DFT results

We ran GW (G₀W₀@HSE06) on InAlPSb (Cm) and found that its calculated energy band gap is 1.5 eV.